First-principles data

With r2SCAN+rVV10, we obtain for rhombohedral Li3Tl3MgCl8 in R-3m, no. 166 a Tl 6s electron count per atom (filled states) of 1.9, a barycentre of the filled part of the Tl 6s band referenced to the valence band edge E_v of -3.42 eV, a Tl 6p electron count per atom (filled states) of 0.8, a Cl 3p electron count per atom (filled states) of 5.6 and a barycentre of the filled part of the Cl 3p band referenced to the valence band edge E_v of -2.06 eV.

With r2SCAN+rVV10, we obtain for monoclinic NiSbSe4 in P2/m, no. 10 a Ni 3d electron count per atom (filled states) of 8.6, an occupied Ni 3d band center relative to the Fermi level of -2.84 eV, a Sb 5s electron count per atom (filled states) of 1.6, an occupied Sb 5s band center relative to the Fermi level of -10.15 eV, a Sb 5p electron count per atom (filled states) of 2.6 and a Se 4p electron count per atom (filled states) of 4.4.

With r2SCAN+rVV10, we obtain for trigonal Li2SeBr6 in P-31m, no. 162 a Se 4p electron count per atom (filled states) of 3.2, a Br 4p electron count per atom (filled states) of 5.4 and a barycentre of the filled part of the Br 4p band referenced to the valence band edge E_v of -1.24 eV.

Calculations on tetragonal LaMgCdGe2 in I-4m2, no. 119 with DFT (r2SCAN) yield a Ge 4s electron count per atom (filled states) of 1.5, an occupied Ge 4s band center relative to the Fermi level of -8.64 eV, a Ge 4p electron count per atom (filled states) of 3.4 and an occupied Ge 4p band center relative to the Fermi level of -2.79 eV.